Computed values

Au2 Cl5 Cs2 (Cmmm, no. 65) by DFT (r2SCAN) -> ratio of the largest to the intermediate plasma frequency (r2SCAN) 5.2
YBiO2Br2 (R3m) by DFT (r2SCAN) -> highest Γ-point phonon frequency without LO–TO splitting 490 cm⁻¹, wavenumber of the most intense Raman band 111 cm⁻¹, Raman efficiency of the most intense line above 50 cm⁻¹ 719.3 10⁻⁹ per cm and steradian, Raman efficiency summed over all non-longitudinal modes above 50 cm⁻¹ 1375.2 10⁻⁹ per cm and steradian, integrated intensity of the strongest Raman peak relative to the total above 50 cm⁻¹ (LO modes excluded) 52 %
Ca5Ga2As6 (Pbam) by DFT (r2SCAN) -> volumetric mass density 4.23 g cm⁻³, E$_{compound}$ − E$_{competing}$ phases -16 meV atom⁻¹, E$_{coh}$ 3.69 eV per atom [experiment: density = 4.11 g/cm³ (orthorhombic, directly measured)]
Sn3 Th5 (P6$_3$/mcm, no. 193) by DFT (r2SCAN) -> volumetric mass density 10.06 g cm⁻³, E$_{compound}$ − E$_{competing}$ phases 10 meV atom⁻¹, E$_{coh}$ 5.49 eV per atom, total DOS at the Fermi energy 0.55 per eV per atom
Co1 Cu1 Li2 O4 (Imma, no. 74), no spin by r²SCAN+U -> calculated bandgap 0.0 eV
Na6 O5 P2 S3 (P1, no. 1) by r²SCAN+rVV10 -> net magnetization 0.0 μ_B/atom
CaGaSn (P63/mmc) by DFT (r2SCAN) -> solar absorptance of a flat surface 47 %, LSPR quality factor −ε′/ε″ (λ = 532 nm) 0.00, reflectance R at λ = 532 nm 57 %, visible light transmittance of a film 10 nm thick 14 %, reflectance difference between polarizations at 532 nm 3 points
Ti2AlC MAX phase (P63/mmc) by DFT (PBEsol) -> phonon-limited electrical resistivity at 300 K in the lowest-resistivity direction 8.47 micro-ohm cm, resistivity anisotropy ρ$_{max}$/ρ$_{min}$ 4.04, Ziman resistivity ρ$_e$-ph at T = 77 K 0.68 micro-ohm cm, phonon-limited TCR at 300 K 0.448 % per K, τ$_{Drude}$(300 K) 29.8 fs, PBEsol plasma energy 3.81 eV
cubic perovskite RbPbF3 (Pm-3m) by r²SCAN+rVV10 -> volume per atom 22 Å3/atom
Cu1 Hf1 Na1 Se3 (Cmcm, no. 63) by DFT (r2SCAN) -> mean effective mass m* of the heavier charge carrier 0.53 m₀
CrPTe3 (C2/m) by r²SCAN+rVV10 -> max. atomic moment 3.10 μB, saturation magnetization 0.24 T, absolute DOS spin polarization at E$_F$ 12 %, energy gain of the FM state over the most stable alternative spin configuration 5.8 meV per magnetic atom
CsNbN2 (I-42d) by DFT (r2SCAN) -> enthalpy of formation -1.0 eV per atom